| Compound | System | Theory | Theoretical Eg [eV] |
|---|---|---|---|
| lithium niobite (LiNbO2) | (0001) plane strained biaxially by +0.5% | HSE06@PBE | 2.34 |